First-principles data

TaN (tantalum mononitride) (P-62m, hexagonal), neutral tantalum-site vacancy, most stable Ta vacancy, Ta chemical potential set to that of the pure element by PBEsol on rescaled r2SCAN geometries (remark: not checked against measurements) → formation energy 3.28 eV
non-crystalline InGaZnO4 formed by cooling at 270 kelvin per picosecond, O atom (bonded to 1 In, 1 Ga and 2 Zn; to 1 Ga and 2 Zn without the defect; 3.12 Å from the defect) at interstitial H (charge -1; as a hydroxyl; nearest metals Ga at 2.4 Å, In at 2.6 Å, In at 2.6 Å, Zn at 3.0 Å and Ga at 3.2 Å) by LAK on r2SCAN geometries (remark: such values missed their lab check; a learned potential made the glass; it may ionize in a larger cell; metals trap two of the electrons, and in HSE06 such forms are almost never as stable as charge +1; includes a lasting rearrangement of the glass) → quadrupole coupling C_Q of ¹⁷O -3.45 MHz
otherwise H-passivated Si(001)-2×1 surface with rebonded SB steps, reaction BH3(g) → BH2* + H* (dissociative adsorption) at two neighbouring rebonded atoms at a step's foot (bare Si and bare Si), cell cross-section 4.73 nm² parallel to the surface by r2SCAN+rVV10 → zero-point correction to the reaction energy (from the separated reactants to the product) 0.08 eV
H2Se on clean W(110), coverage 0.88 × 10¹⁴ cm⁻², molecular state by r2SCAN+rVV10 (remark: this method missed its lab check; at best metastable, as a reacted form is lower in r2SCAN+rVV10) → adsorption energy (negative if bound) -1.22 eV
β-trisilicon tetranitride, carbon in an interstitial position, charge-state-specific ground-state geometry by HSE06 (remark: the supercell may bias an open shell's anisotropy; not checked against measurements) → transition level above the valence band top at a hydrostatic volume change of -1.5% (-1/-2) 3.494 eV, transition level above the valence band top at a hydrostatic volume change of +1.5% (-1/-2) 3.343 eV, transition level above the valence band top at -2% biaxial strain in the (001) plane (-1/-2) 3.529 eV, transition level above the valence band top at +2% biaxial strain in the (001) plane (-1/-2) 3.289 eV, transition level above the valence band top at -1% strain under uniaxial stress along [100] in the most favourable orientation (-1/-2) 3.362 eV, transition level above the valence band top at +1% strain under uniaxial stress along [100] in the most favourable orientation (-1/-2) 3.280 eV
bare Ru(0001), reaction [C3H7O]* + HfCl4 → Cl* + [C3H7O]HfCl3 at a full inhibitor layer of isopropanol (bound by iPrOH → C3H7O* + ½ H2; 3.8 per nm²), 1.57 nm² cell, gas at 10 Pa by transition-state theory on r2SCAN+rVV10 (remark: not checked against measurements; from a constrained structure, not a true saddle; the top may be a constrained point on the way into the layer; with estimated vibrations) → log10 of the prefactor of the reaction from the adsorbed state in s⁻¹ (250 °C) 12.1, log10 of the rate constant of the reaction from the adsorbed state in s⁻¹ (250 °C) 6.8
slab model of the tetragonal HfO2 (112) surface (P42/nmc, free-standing, 8 cation layers), top and bottom surfaces each with 3 additional O bonded as peroxide per 36 Å² in-plane cell, indices in the 3.6 × 3.6 × 5.2 Å basis by r2SCAN+rVV10 (remark: not checked against measurements; it may have no barrier to the lower form; only metastable) → mean bond length of O bound to 3 cations (at the surface) 2.06 Å, mean Bader charge of O bound to 3 cations (at the surface) -1.28 e, mean bond length of peroxide O bound to 1 cation (at the surface) 2.00 Å, mean Bader charge of peroxide O bound to 1 cation (at the surface) -0.55 e, mean bond length of peroxide O bound to 2 cations (at the surface) 2.19 Å, mean Bader charge of peroxide O bound to 2 cations (at the surface) -0.66 e
monoclinic ZrO2 (P21/c), Hg on Zr's site, net spin 1 μB at charge +1 and 0 μB at charge 0, in a metastable form at charge +1 by DD-r2SCAN (remark: the host also self-traps holes; from an extrapolated curve; such barriers missed their lab check, and real ones can be far lower) → classical capture barrier from the configuration-coordinate curves (hole capture at charge 0) 0.05 eV
amorphous SiO2 with an OH coverage of 4.1 nm⁻², etch step (*O)SiF3 + HF(g) + NH3(g) → *OH + NH3(g) + SiF4(g) (HF breaking the last Si-O back bond, with NH3 as the proton's relay; once the site has reacted with 1 HF), 1.45 nm² cell, Si site starting with 1.56, 1.57 and 1.57 Å bonds to F and one 1.59 Å bond to O by r2SCAN+rVV10 (remark: one patch of a glass that a learned potential made; one site of one small amorphous model; the saddle covers only a later part of the step; the surface is metastable, as it has a lower form) → lower bound on the transition state's imaginary frequency 109 cm-1
the aqueous cleavage of the Si-N bond of Si(OH)3-NH2 (a cluster model of silicon nitride) by acid hydrolysis with H3O⁺, 2 further explicit waters, etchant at 1 mol/L, associative path by LC-ωPBE-D3(BJ)/SMD//B3LYP-D4 (remark: this method missed its lab check) → Gibbs energy of the reactant complex relative to the separated reactants (25 °C) -18.7 kJ/mol, Gibbs energy of the first transition state relative to the separated reactants (Si-O forms, 25 °C) -10.3 kJ/mol, Gibbs energy of the intermediate relative to the separated reactants (adduct, 25 °C) -26.6 kJ/mol, Gibbs energy of the second transition state relative to the separated reactants (Si-N breaks and 4 H transfers, 25 °C) 9.9 kJ/mol, Gibbs energy of the product complex relative to the separated reactants (25 °C) -82.1 kJ/mol
wurtzite AlN, (0001) film at -1% biaxial strain, single domain by GGA-PBEsol (remark: not checked against measurements) → piezoelectric constant e33 1.40 C/m², piezoelectric constant e31 -0.69 C/m², piezoelectric constant e15 -0.41 C/m², piezoelectric constant e31,f of a clamped film -1.09 C/m²
bare molybdenum(110), tricarbonyl(cycloheptatriene)molybdenum adsorbed on a full inhibitor layer of acetylacetone (enol) (bound by Hacac → C5H7O2* + ½ H2; 3.3 per nm²), cell footprint 1.54 nm² by transition-state theory on rev-vdW-DF2//r2SCAN+rVV10 (remark: not checked against measurements; with estimated vibrations) → log10 of the rate constant of molecular desorption in s⁻¹ (150 °C) 12.4